First-principles data

| crystal | case | functional | remark | surface stress along the 7.86 Å cell edge (tensile positive) [N/m] | surface stress component perpendicular to the 7.86 Å axis (positive in tension) [N/m] | magnitude of the surface shear stress along the 7.86 Å cell edge [N/m] |
|---|---|---|---|---|---|---|
| free-standing (01-11) film of 6 cation layers cut from hexagonal (P-3m1) La2O3 | 2×1 slab supercell, top and bottom each binding 1 NH3 per 55 Å² cell, (hkl) in the 3.9 × 3.9 × 6.1 Å setting | r2SCAN+rVV10 | not checked against measurements | 1.55 | 0.98 | 0.27 |